First-principles data

ordered Mg0.5Zn0.5O (P-4m2), +2.4% biaxial strain in the (100) plane by rigid-ion Morse (force field) → energy difference ΔE with respect to the unstrained lattice 8.957 meV per atom, average of the two in-plane principal stresses (tension taken as positive) 5.082 GPa
GeSi11 (Cm) by Tersoff (force field) → K0 96 GPa
ordered Cd0.5Hg0.5Se (Pmn2_1) by r2SCAN → K0 51 GPa
Sr2ZrPbO6 (Amm2), at 2 GPa by PET-OMat-S (machine-learned potential) → V/N 15.0 Å^3/atom
ZrWSe3Te (P3m1) by vdW-DF → electronic density of states near the Fermi level (within about 0.2 eV) 0.332 states/eV per atom
ordered Sn0.5Ge0.5Te, freestanding sheet, +1% biaxial strain in its plane by PBEsol → computed bandgap 0.80 eV
InBN2 (P-4m2) by GW (G0W0@PBEsol) → computed bandgap 1.38 eV
TaWN2 (Cm), +1.6% biaxial strain in the (001) plane by r2SCAN → V/N 12.5 Å^3/atom
Cd3Ge2MgO6 (P4mm), on the lattice of Cd3Sn2MgO6 by LDA+U (remark: doubtful) → electronic density of states near the Fermi level (within about 0.4 eV) 0.104 states/eV per atom
GaSe, freestanding sheet, +1.5% uniaxial strain along a shortest lattice vector by PBEsol → EA 3.89 eV
NaAlTe2 (I4/mcm), -1% biaxial strain in the (001) plane by PBEsol (remark: doubtful) → hole conductivity effective mass (directional harmonic mean) 0.462 m₀
TlGaTeSe (Ama2) by PBEsol → energy relative to the ordered Ima2 structure -1.808 meV per atom